First-principles data

| crystal | symmetry | theory | remark | hole mass (harmonic mean over directions) [m_e] |
|---|---|---|---|---|
| LiAuH2S2 | Pm | PBEsol | - | 0.324 |
| BaHfS3 | R-3 | vdW-DF2 | doubtful | 0.707 |